Task: estimate the HISS result for the (110) surface of SrLaCoH6 in F-43m (10.3 Å film) (remark: doubtful).
Answer: calculated band gap 0.6 eV